Simulation summary

* gas-phase dissociation MoO(OEt)⁺ → MoO⁺ + OEt: ωB97M-V//ωB97X-D3(BJ) (remark: not checked against measurements; a ground state's spin is unsure; a structure keeps a stray imaginary mode) reaction energy for dissociation at 0 K 4.47 eV